Within band alignment in G0W0 (on r2SCAN's bands), the Hg3B2O6 (11-20) surface in #167 (atoms: as cut) is found to have a G0W0 ionization potential of 7.08 eV and an EA (G0W0) of 2.47 eV.
the low-temperature Al11Mn4 (001) surface (slab: large) was studied in r2SCAN meta-GGA, where its r²SCAN adsorption energy of F equals -1.513 eV.
Sc2SbS in #166 was studied in DFT (PBEsol), where its D_calc equals 4.95 g cm⁻³, its E_hull (compound itself excluded from the hull) equals 52 meV atom⁻¹ and its total density of states (TDOS) at EF equals 0.48 per eV per atom.
Within r2SCAN meta-GGA, the Al2NiGd (100) surface in #63 (slab: large) is found to have a r²SCAN adsorption energy of F of -2.686 eV.
Within r2SCAN meta-GGA, ZnHgMg2Se4 in #121 is found to have a modulus of rigidity (G) of 19 GPa and a modulus of elasticity of 51 GPa.
Ru3Tc in #194 was studied in r2SCAN meta-GGA, where its D_calc equals 12.21 g cm⁻³, its E_hull (compound itself excluded from the hull) equals -20 meV atom⁻¹, its E_coh per atom equals 6.36 eV/atom and its total density of states (TDOS) at EF equals 0.73 per eV per atom.
Ba2SrUO6 in P21/c was studied in HSE06 hybrid DFT, where its calculated VBM–CBM gap equals 4.18 eV.
Within r2SCAN+rVV10, the (100) surface of KV2Te3 in P21/m is found to have an ionization potential (IP) of 2.11 eV.
The (112) surface of CaPd2Ag in I4/mmm was studied in r2SCAN meta-GGA, where its work function equals 3.46 eV.
Within HSEsol, Cu8Mg4Ge4Te15S in Cm is found to have a magnetic moment of 0.00 μB/atom.
Within r2SCAN meta-GGA, CuNa2O2 in #71 is found to have a formation energy per atom of -1.22 eV/atom.
Hf4SrN6 in #63 was studied in r2SCAN meta-GGA, where its modulus of rigidity (G) equals 117 GPa and its modulus of elasticity equals 294 GPa.